{"compound": "TeSe5", "space_group": "C2, monoclinic", "method": "DFT (PBEsol)", "ΔEf [eV per atom]": 0.00}
{"compound": "KCo2P2", "space_group": "I4/mmm", "method": "DFT (r2SCAN)", "ΔEf [eV per atom]": -0.60}